Relaxed structures from a DFT study of CH3 adsorbed on Ru(0001) precovered with 9.8 CO per nm²

They can include metastable forms and reference structures, such as a clean host or a free molecule. Learned potentials proposed many of the starting structures, and made any amorphous part.

A slab (C11H3O10Ru64), relaxed in rev-vdW-DF2 with the first 32 atoms held:
88
Lattice="10.8425 0 0 -5.4212 9.3898 0 0 0 22.5" pbc="T T F"
Ru 0 1.565 6
Ru 2.711 1.565 6
Ru 5.421 1.565 6
Ru 8.132 1.565 6
Ru -1.355 3.912 6
Ru 1.355 3.912 6
Ru 4.066 3.912 6
Ru 6.777 3.912 6
Ru -2.711 6.26 6
Ru 0 6.26 6
Ru 2.711 6.26 6
Ru 5.421 6.26 6
Ru -4.066 8.607 6
Ru -1.355 8.607 6
Ru 1.355 8.607 6
Ru 4.066 8.607 6
Ru 1.355 0.783 8.138
Ru 4.066 0.783 8.138
Ru 6.777 0.783 8.138
Ru 9.487 0.783 8.138
Ru 0 3.13 8.138
Ru 2.711 3.13 8.138
Ru 5.421 3.13 8.138
Ru 8.132 3.13 8.138
Ru -1.355 5.477 8.138
Ru 1.355 5.477 8.138
Ru 4.066 5.477 8.138
Ru 6.777 5.477 8.138
Ru -2.711 7.825 8.138
Ru 0 7.825 8.138
Ru 2.711 7.825 8.138
Ru 5.421 7.825 8.138
Ru 0.007 1.568 10.231
Ru 5.429 1.567 10.242
Ru -1.341 3.91 10.248
Ru 1.349 3.91 10.248
Ru -2.707 6.252 10.234
Ru 0.004 6.26 10.243
Ru 2.717 6.254 10.232
Ru 2.713 1.549 10.254
Ru 8.138 1.55 10.255
Ru 4.079 3.929 10.259
Ru 6.774 3.927 10.262
Ru 5.427 6.247 10.263
Ru -4.057 8.611 10.261
Ru -1.371 8.613 10.256
Ru 1.38 8.615 10.255
Ru 4.068 8.614 10.259
Ru 5.424 3.145 12.335
Ru 1.378 0.776 12.43
Ru 4.099 0.806 12.357
Ru 6.749 0.807 12.363
Ru 9.465 0.775 12.425
Ru 2.724 3.14 12.365
Ru 8.124 3.139 12.367
Ru 0 3.154 12.396
Ru -1.333 5.468 12.417
Ru 1.336 5.467 12.42
Ru 4.089 5.469 12.352
Ru 6.748 5.465 12.355
Ru 5.422 7.779 12.386
Ru -2.711 7.858 12.44
Ru 0.002 7.857 12.355
Ru 2.716 7.854 12.433
C 0.014 1.498 13.872
C 0.004 4.821 13.944
C -2.583 6.298 13.85
C 2.593 6.3 13.853
C -2.985 9.236 13.968
C 2.971 9.246 13.96
C 5.426 1.676 14.081
C 8.154 3.149 14.275
C 2.691 3.154 14.273
C 5.418 7.611 14.299
C -0.002 7.922 14.269
H 5.419 2.767 14.388
H 4.539 1.239 14.579
H 6.3 1.245 14.604
O -2.794 6.173 15.01
O 2.788 6.183 15.017
O -0.001 1.59 15.052
O 0.002 4.755 15.12
O -2.847 9.32 15.136
O 2.839 9.325 15.13
O 2.691 3.141 15.424
O 8.153 3.133 15.426
O 5.416 7.537 15.444
O -0.004 7.972 15.418

A slab (C11H3O10Ru64), relaxed in rev-vdW-DF2 with the first 32 atoms held:
88
Lattice="10.8425 0 0 -5.4212 9.3898 0 0 0 22.5" pbc="T T F"
Ru 0 1.565 6
Ru 2.711 1.565 6
Ru 5.421 1.565 6
Ru 8.132 1.565 6
Ru -1.355 3.912 6
Ru 1.355 3.912 6
Ru 4.066 3.912 6
Ru 6.777 3.912 6
Ru -2.711 6.26 6
Ru 0 6.26 6
Ru 2.711 6.26 6
Ru 5.421 6.26 6
Ru -4.066 8.607 6
Ru -1.355 8.607 6
Ru 1.355 8.607 6
Ru 4.066 8.607 6
Ru 1.355 0.783 8.138
Ru 4.066 0.783 8.138
Ru 6.777 0.783 8.138
Ru 9.487 0.783 8.138
Ru 0 3.13 8.138
Ru 2.711 3.13 8.138
Ru 5.421 3.13 8.138
Ru 8.132 3.13 8.138
Ru -1.355 5.477 8.138
Ru 1.355 5.477 8.138
Ru 4.066 5.477 8.138
Ru 6.777 5.477 8.138
Ru -2.711 7.825 8.138
Ru 0 7.825 8.138
Ru 2.711 7.825 8.138
Ru 5.421 7.825 8.138
Ru 4.08 3.903 10.245
Ru 6.78 3.915 10.249
Ru -2.72 6.249 10.242
Ru 5.432 6.252 10.241
Ru -1.348 8.6 10.245
Ru 4.059 8.606 10.248
Ru 0.013 1.562 10.251
Ru 2.703 1.552 10.258
Ru 5.44 1.565 10.27
Ru 8.125 1.551 10.252
Ru -1.352 3.909 10.263
Ru 1.356 3.919 10.264
Ru 0.003 6.251 10.267
Ru 2.711 6.251 10.259
Ru -4.059 8.616 10.254
Ru 1.368 8.623 10.252
Ru -0.003 3.167 12.323
Ru 1.325 5.456 12.329
Ru 1.377 0.768 12.355
Ru 4.042 0.763 12.417
Ru 6.795 0.768 12.377
Ru 9.491 0.792 12.406
Ru 2.696 3.119 12.393
Ru 5.425 3.127 12.369
Ru 8.108 3.13 12.397
Ru -1.303 5.438 12.384
Ru 4.111 5.438 12.404
Ru 6.784 5.474 12.369
Ru -2.711 7.848 12.418
Ru 0.019 7.822 12.38
Ru 2.706 7.822 12.403
Ru 5.423 7.832 12.367
C 5.337 1.551 13.812
C -2.834 6.374 13.838
C -2.637 9.354 13.917
C -0.015 4.68 14.08
C 4.64 5.079 14.204
C 9.644 1.039 14.281
C 2.571 3.018 14.286
C 7.865 3.318 14.277
C 2.698 7.629 14.293
C -0.131 7.829 14.282
C 5.559 7.877 14.275
H 0.053 3.604 14.41
H 0.954 5.149 14.418
H -0.783 5.118 14.738
O 5.495 1.562 14.992
O -2.798 6.257 15.021
O 2.653 0.045 15.089
O 4.879 4.919 15.327
O 9.754 1.183 15.423
O 2.48 2.97 15.435
O 7.757 3.428 15.419
O 2.695 7.505 15.441
O -0.237 7.808 15.428
O 5.65 7.891 15.421

A slab (C11H3O10Ru64), relaxed in rev-vdW-DF2 with the first 32 atoms held:
88
Lattice="10.8425 0 0 -5.4212 9.3898 0 0 0 22.5" pbc="T T F"
Ru 0 1.565 6
Ru 2.711 1.565 6
Ru 5.421 1.565 6
Ru 8.132 1.565 6
Ru -1.355 3.912 6
Ru 1.355 3.912 6
Ru 4.066 3.912 6
Ru 6.777 3.912 6
Ru -2.711 6.26 6
Ru 0 6.26 6
Ru 2.711 6.26 6
Ru 5.421 6.26 6
Ru -4.066 8.607 6
Ru -1.355 8.607 6
Ru 1.355 8.607 6
Ru 4.066 8.607 6
Ru 1.355 0.783 8.138
Ru 4.066 0.783 8.138
Ru 6.777 0.783 8.138
Ru 9.487 0.783 8.138
Ru 0 3.13 8.138
Ru 2.711 3.13 8.138
Ru 5.421 3.13 8.138
Ru 8.132 3.13 8.138
Ru -1.355 5.477 8.138
Ru 1.355 5.477 8.138
Ru 4.066 5.477 8.138
Ru 6.777 5.477 8.138
Ru -2.711 7.825 8.138
Ru 0 7.825 8.138
Ru 2.711 7.825 8.138
Ru 5.421 7.825 8.138
Ru 8.151 1.573 10.25
Ru 1.374 3.902 10.222
Ru 6.77 3.902 10.223
Ru 5.444 6.266 10.25
Ru -4.06 8.585 10.25
Ru -1.35 8.618 10.223
Ru 1.358 8.587 10.25
Ru -0.011 1.573 10.251
Ru 2.72 1.564 10.252
Ru 5.421 1.565 10.253
Ru -1.348 3.902 10.267
Ru 4.072 3.905 10.252
Ru -2.711 6.26 10.27
Ru 0.012 6.259 10.268
Ru 2.699 6.265 10.251
Ru 4.072 8.604 10.256
Ru 9.489 0.748 12.343
Ru -1.353 5.476 12.295
Ru 2.742 7.84 12.343
Ru 5.393 7.842 12.35
Ru 1.341 0.773 12.361
Ru 4.07 0.802 12.403
Ru 6.79 0.774 12.364
Ru -0.024 3.127 12.428
Ru 2.73 3.119 12.408
Ru 5.407 3.117 12.403
Ru 8.155 3.131 12.431
Ru 1.346 5.5 12.429
Ru 4.069 5.495 12.361
Ru 6.787 5.502 12.426
Ru -2.727 7.804 12.426
Ru 0.01 7.805 12.431
C 4.038 2.366 13.928
C 1.386 3.901 13.882
C 6.799 3.909 13.881
C -1.348 8.592 13.881
C -1.353 2.874 13.996
C -3.637 6.795 13.991
C 0.895 6.775 13.997
C 4.064 8.609 14.109
C 1.334 0.777 14.271
C 6.779 0.776 14.274
C 4.076 5.501 14.272
H 9.476 0.243 14.545
H 3.174 8.099 14.543
H 4.942 8.104 14.567
O 4.062 2.351 15.105
O 1.401 3.891 15.064
O 6.738 3.894 15.062
O -1.365 8.653 15.062
O -1.35 2.754 15.166
O 0.997 6.832 15.167
O -3.74 6.854 15.161
O 1.313 0.772 15.421
O 6.791 0.766 15.423
O 4.08 5.523 15.421

A slab (C11H3O10Ru64), relaxed in rev-vdW-DF2 with the first 32 atoms held:
88
Lattice="10.8425 0 0 -5.4212 9.3898 0 0 0 22.5" pbc="T T F"
Ru 0 1.565 6
Ru 2.711 1.565 6
Ru 5.421 1.565 6
Ru 8.132 1.565 6
Ru -1.355 3.912 6
Ru 1.355 3.912 6
Ru 4.066 3.912 6
Ru 6.777 3.912 6
Ru -2.711 6.26 6
Ru 0 6.26 6
Ru 2.711 6.26 6
Ru 5.421 6.26 6
Ru -4.066 8.607 6
Ru -1.355 8.607 6
Ru 1.355 8.607 6
Ru 4.066 8.607 6
Ru 1.355 0.783 8.138
Ru 4.066 0.783 8.138
Ru 6.777 0.783 8.138
Ru 9.487 0.783 8.138
Ru 0 3.13 8.138
Ru 2.711 3.13 8.138
Ru 5.421 3.13 8.138
Ru 8.132 3.13 8.138
Ru -1.355 5.477 8.138
Ru 1.355 5.477 8.138
Ru 4.066 5.477 8.138
Ru 6.777 5.477 8.138
Ru -2.711 7.825 8.138
Ru 0 7.825 8.138
Ru 2.711 7.825 8.138
Ru 5.421 7.825 8.138
Ru 2.722 1.553 10.236
Ru 5.427 1.562 10.241
Ru 4.082 3.909 10.237
Ru 6.771 3.913 10.246
Ru 5.432 6.245 10.245
Ru -2.708 6.259 10.249
Ru -4.048 8.606 10.245
Ru -1.359 8.611 10.246
Ru 0.004 1.557 10.254
Ru 8.14 1.555 10.255
Ru -1.346 3.908 10.271
Ru 1.349 3.916 10.265
Ru 0.009 6.254 10.271
Ru 2.72 6.261 10.254
Ru 1.368 8.605 10.255
Ru 4.055 8.614 10.26
Ru 1.379 0.772 12.414
Ru 4.04 0.771 12.421
Ru 6.815 0.76 12.354
Ru 9.445 0.763 12.37
Ru 2.707 3.132 12.351
Ru 8.135 3.108 12.38
Ru -0.001 3.173 12.389
Ru 5.418 3.158 12.421
Ru -1.31 5.452 12.357
Ru 1.317 5.457 12.388
Ru 4.088 5.462 12.415
Ru 6.756 5.47 12.43
Ru -2.715 7.846 12.43
Ru 0.021 7.833 12.38
Ru 5.402 7.836 12.351
Ru 2.707 7.871 12.37
C 0.076 1.405 13.821
C 5.348 1.608 13.832
C 2.888 6.275 13.821
C -2.995 6.424 13.91
C 5.441 4.679 13.953
C -2.686 9.38 13.953
C -0.031 4.713 14.132
C 2.707 3.132 14.266
C 8.118 3.073 14.287
C 0.043 7.866 14.287
C 5.322 7.883 14.274
H -0.931 5.233 14.526
H -0.054 3.715 14.609
H 0.822 5.232 14.608
O -0.106 1.467 14.994
O 5.539 1.497 14.998
O 2.743 6.401 14.994
O 2.72 0.01 15.131
O 5.417 4.683 15.131
O -2.85 6.341 15.081
O 2.686 3.145 15.416
O 8.13 3.08 15.437
O 0.042 7.852 15.438
O 5.296 7.898 15.42

A slab (C11H3O10Ru64), relaxed in rev-vdW-DF2 with the first 32 atoms held:
88
Lattice="10.8425 0 0 -5.4212 9.3898 0 0 0 22.5" pbc="T T F"
Ru 0 1.565 6
Ru 2.711 1.565 6
Ru 5.421 1.565 6
Ru 8.132 1.565 6
Ru -1.355 3.912 6
Ru 1.355 3.912 6
Ru 4.066 3.912 6
Ru 6.777 3.912 6
Ru -2.711 6.26 6
Ru 0 6.26 6
Ru 2.711 6.26 6
Ru 5.421 6.26 6
Ru -4.066 8.607 6
Ru -1.355 8.607 6
Ru 1.355 8.607 6
Ru 4.066 8.607 6
Ru 1.355 0.783 8.138
Ru 4.066 0.783 8.138
Ru 6.777 0.783 8.138
Ru 9.487 0.783 8.138
Ru 0 3.13 8.138
Ru 2.711 3.13 8.138
Ru 5.421 3.13 8.138
Ru 8.132 3.13 8.138
Ru -1.355 5.477 8.138
Ru 1.355 5.477 8.138
Ru 4.066 5.477 8.138
Ru 6.777 5.477 8.138
Ru -2.711 7.825 8.138
Ru 0 7.825 8.138
Ru 2.711 7.825 8.138
Ru 5.421 7.825 8.138
Ru -0.015 1.563 10.245
Ru 2.723 1.567 10.245
Ru 5.418 1.567 10.247
Ru 8.155 1.563 10.246
Ru -1.35 3.9 10.247
Ru 1.35 3.902 10.24
Ru 6.791 3.902 10.242
Ru -2.72 6.266 10.242
Ru 0.018 6.267 10.241
Ru -4.061 8.593 10.241
Ru 1.36 8.594 10.24
Ru 4.072 8.614 10.23
Ru 4.072 3.904 10.259
Ru 2.718 6.266 10.265
Ru 5.425 6.263 10.264
Ru -1.347 8.612 10.274
Ru 4.068 5.412 12.33
Ru -1.352 5.508 12.346
Ru 1.373 0.792 12.355
Ru 4.065 0.795 12.351
Ru 6.765 0.793 12.356
Ru 9.487 0.808 12.403
Ru -0.019 3.124 12.421
Ru 2.765 3.134 12.358
Ru 5.369 3.13 12.362
Ru 8.162 3.124 12.419
Ru 1.351 5.506 12.443
Ru 6.783 5.506 12.447
Ru -2.714 7.836 12.385
Ru 0.01 7.837 12.389
Ru 2.687 7.815 12.421
Ru 5.447 7.813 12.424
C -1.339 8.635 13.815
C -1.349 2.377 13.941
C 0.997 4.095 13.928
C 7.146 4.094 13.926
C 4.076 8.535 13.87
C 1.648 6.897 13.98
C 6.464 6.877 13.988
C 4.061 3.817 14.099
C 1.396 0.844 14.269
C 6.743 0.844 14.271
C -1.353 5.674 14.266
H 4.058 4.882 14.467
H 3.2 3.328 14.594
H 4.939 3.336 14.575
O -1.357 8.725 14.999
O -1.348 2.335 15.118
O 1.122 4.002 15.098
O 7.019 3.994 15.095
O 4.065 8.62 15.05
O 1.554 6.967 15.151
O 6.563 6.953 15.157
O 1.409 0.874 15.418
O 6.73 0.873 15.419
O -1.354 5.755 15.41
